Formula & Space group & System & Functional & Remark & Result \\
\hline
PdAu2Zn6 & C2/m & (100) surface, 16.7 Å film & DFT (LDA) & - & N(E) within ~0.2 eV of EF 0.297 states/eV per atom \\
ZrTiCu & - & slab model of the (110) surface, t ≈ 9 Å, outermost Cu atoms replaced with Au & HISS & doubtful & work function φ 3.88 eV \\
PtAuAg2 & Pmm2 & (110) surface plane, d_slab = 4.6 Å & DFT-PBEsol & - & surface energy per unit area 1.24 J/m^2 \\
ZrTa4Nb3N8 & P3m1 & - & WC & doubtful & N(E) within ~0.4 eV of EF 0.255 states/eV per atom \\
Pd5Se4 & P21/c & - & DFT-HSE06 & - & N(E) within ~0.4 eV of EF 0.329 states/eV per atom \\
MgScZrIr & F-43m & Ti substituting for Sc, 12.5% Ti & DFT-HSE06 & - & calculated electronic gap between occupied and empty levels 0.000 eV \\
La3FeAu & C2/m & (010) surface plane, d_slab = 5.7 Å & HISS & - & net spin moment 0.08 Bohr magnetons per atom \\
WC-type HfS & - & (11-20) surface plane, d_slab = 6.7 Å & DFT-HSE06 & - & calculated VBM–CBM gap 0.00 eV \\
SnP2O6F2 & P-3 & Si_P center, substitution level 1/6 & rev-vdW-DF2 & - & net μ_spin per cell 1 μB; maximum spin magnetic moment on a single atom 0.225 μB \\
TiWAl6 & C2/m & Hf_Ti center, substitution level 1/6 & vdW-DF-cx & doubtful: it includes the strain energy of another functional's geometry & substitutional energy 0.22 eV \\
ordered BaSn0.5Ge0.5 & Amm2 & (010) surface plane, d_slab = 7.7 Å & MACE-MPA-0 (machine-learned potential) & - & surface energy per unit area 0.61 J/m^2 \\
ordered InP0.75Sb0.25 & R3m & (11-20) surface plane, d_slab = 6.4 Å & DFT-r2SCAN & - & surface energy per unit area 0.61 J/m^2 \\
CsCdTlCl6 & P312 & (11-20) surface plane, d_slab = 6.8 Å & DFT-HSE06 & - & electron affinity χ 4.72 eV \\
LaO2 & C2/m & - & r2SCAN+rVV10+SOC & - & V/N 15.3 Å³ per atom \\
K2N2F & C2/m & (010) surface plane, d_slab = 3.8 Å & BLYP & - & surface energy per unit area 0.28 J/m^2 \\
Ti4PbSiN2 & P2/m & - & DFT-r2SCAN & - & ρ_calc 6.806 g/cc; average distance from each atom to its closest neighbor 2.251 Å \\
Nb2CuAl3 & R-3m & neutral Cu_Al center, relative to the pure elements, supercell of 24 atoms & PET-OMat-S (machine-learned potential) & - & E_f 0.22 eV \\
Nb2Zn3Ga & R-3m & - & r2SCAN+SOC & - & N(E) within ~0.4 eV of EF 0.407 states/eV per atom \\
HfTaAl4 & F-43m & neutral Al_Hf center, relative to the pure elements, supercell of 48 atoms & rSCAN & doubtful: it includes the strain energy of another functional's geometry & E_f 1.76 eV \\
Fe3Al4 & I4/mmm & - & MEAM (force field) & - & V/N 13.3 Å³ per atom \\
MoRh3Al2 & P4/mmm & (110) surface, 8.1 Å film & DFT-r2SCAN & - & surface energy per unit area 2.36 J/m^2 \\
Sc2BiSbS4 & C2 & - & vdW-DF-C09 & - & formation energy per atom -1.43 eV atom⁻¹ \\
InCu5Ga2 & I4/mmm & - & DFT-PBEsol & - & formation energy per atom 0.01 eV atom⁻¹ \\
ZrNb2N & P4/nmm & (100) surface, 8.2 Å film & MS0 & - & N(E) within ~0.2 eV of EF 0.788 states/eV per atom \\